First-principles data

TiV2CN2 in No. 156; r²SCAN+rVV10; magnetization M: 0.3 μB per atom
BaSnF6 in No. 225, -1.6% biaxial strain in the (001) plane; PBEsol+D3 (remark: without LO-TO splitting); highest phonon wavenumber at q = 0 (without LO–TO splitting): 599 cm^-1
Al3Au4Zn in No. 123; DFT-HSE06 (remark: doubtful: it includes the strain energy of another functional's geometry); enthalpy of formation: -0.3 eV per atom
BeO in P42/mnm; r²SCAN+D3(BJ); static relative permittivity: 7 [expt.: BeO (P63mc): static permittivity 6.7 (at 10 GHz)]
Al5P3As2 in Imm2; DFT-r2SCAN; direction-averaged hole mass mh (harmonic mean): 0.420 m_0
RbLiTeI6 in No. 149; DFT-PBEsol; lowest q = 0 optical phonon frequency ν_opt (minus sign if imaginary): 18.93 cm^-1; mean clamped-ion dielectric constant: 4.821; orientationally averaged refractive index in the long-wavelength limit: 2.196; birefringence (ne − no): -0.403
HfTa2V3C6 in P4/mmm; DFT-PBEsol (remark: without LO-TO splitting); highest phonon wavenumber at q = 0 (without LO–TO splitting): 767 cm^-1
LaNiO2 in P4/mmm, -3% biaxial strain in the (100) plane, other dimensions held; DFT-r2SCAN (remark: doubtful); lowest q = 0 optical phonon frequency ν_opt (minus sign if imaginary): 117.7 cm^-1
cubic ZnO2; HSE06+BSE; EB of the lowest-lying direct exciton: 1.061 eV; spectral position of the lowest-energy bright exciton: 3.583 eV; refractive index at 589 nm including excitonic effects: 1.903
HfTi4VN6 in P3m1; PET-OMat-S (machine-learned potential) (remark: without LO-TO splitting); highest phonon wavenumber at q = 0 (without LO–TO splitting): 575 cm^-1
Li2PtGa in No. 216; HISS; calculated band-gap energy: 0.0 eV
GdLaO2 in C2/m; DFT-HSE06; atomic volume: 16 A^3/atom